DFT results

| crystal | case | functional | calculated band gap [eV] |
|---|---|---|---|
| pyrite-type OsTe$_{2}$ | geometry: r2SCAN | HSE06 | 0.5 |